Simulation summary

[HISS] D022 Pd3Ta, Pd-site vanadium (site 1 of 2), 1/27 substitution: density of states within about 0.4 eV of the Fermi energy = 0.259 states/eV per atom, spin polarization P close to the Fermi level = 0.86 %, total spin moment per cell = 2.052 Bohr magnetons, highest spin magnetic moment among all atomic sites = 1.165 Bohr magnetons
[PBEsol] Al4Au3Ga2La3 [Cm, no. 8]: density of states within about 0.4 eV of the Fermi energy = 0.515 states/eV per atom, E_mix (ref. LaAuGa2 and LaAuAl2, both R-3m) = 0.961 meV atom⁻¹
[LDA] Si6Ti3V4Zr3 [Amm2, no. 38], neutral Si vacancy defect (next to 2 Si, 2 Ti, 4 V and 3 Zr), 32-atom host supercell (remark: doubtful: the average over energy may be far from the value at the Fermi level itself, and can even change the other way): density of states within about 0.4 eV of the Fermi energy = 0.769 states/eV per atom
[OFR2] beta-molybdenum digermanide [I4/mmm, no. 139], Ge-site Pb, 1/18 substitution (remark: doubtful: the average over energy may be far from the value at the Fermi level itself, and can even change the other way): density of states within about 0.4 eV of the Fermi energy = 0.251 states/eV per atom
[PBEsol] AgCu2SbTe4 [I-42m, no. 121], Te-site I, 1/20 substitution: density of states within about 0.4 eV of the Fermi energy = 0.383 states/eV per atom
[r2SCAN] Mg2Th [Fd-3m], neutral B interstitial, 24-atom cell: density of states within about 0.4 eV of the Fermi energy = 0.829 states/eV per atom
[PBEsol] SrVNiAs2 [I-4m2], Cu substituting for Ni, 1 in 5: density of states within about 0.4 eV of the Fermi energy = 0.538 states/eV per atom, spin polarization P close to the Fermi level = 38.88 %, total spin moment per cell = 5.825 Bohr magnetons, highest spin magnetic moment among all atomic sites = 1.148 Bohr magnetons
[HSE06] Ba3In4Ir4 [I-42m, no. 121]: density of states within about 0.4 eV of the Fermi energy = 0.602 states/eV per atom
[WC] MoN3W2 [P-6m2, no. 187]: density of states within about 0.4 eV of the Fermi energy = 0.526 states/eV per atom
[PBEsol] Au2Ca5 [P-1, no. 2], Ca-site Hf (3-fold site), 1/20 substitution: density of states within about 0.4 eV of the Fermi energy = 0.885 states/eV per atom
[SCAN] Ge3Si3C2 [Pm]: density of states within about 0.4 eV of the Fermi energy = 0.140 states/eV per atom
[HSE06] Cr2V3W6 [C2/m, no. 12]: density of states within about 0.4 eV of the Fermi energy = 0.413 states/eV per atom
[HISS] Ir3Mg2Ta2 [R-3m, no. 166]: density of states within about 0.4 eV of the Fermi energy = 0.264 states/eV per atom
[HSE06] Ge3NiPd4Pt [P1, no. 1], neutral Pt antisite on the Ge site (site 3 of 3), 27-atom host supercell: density of states within about 0.4 eV of the Fermi energy = 0.316 states/eV per atom
[PBEsol] MoTiV4 [Cmmm, no. 65]: density of states within about 0.4 eV of the Fermi energy = 1.344 states/eV per atom, Hill-averaged shear modulus GH = 56.24 GPa, E_Hill = 153.6 GPa, largest normal-mode wavenumber at the simulation cell's Brillouin-zone center = 286.3 cm⁻¹, E_mix (ref. V5Mo and Ti5Mo, both Cmmm) = 17.02 meV atom⁻¹, Poisson's ratio (Hill) = 0.365
[r2SCAN] Sr2PdAl [R3m], neutral Pd vacancy, 28-atom cell: density of states within about 0.4 eV of the Fermi energy = 0.832 states/eV per atom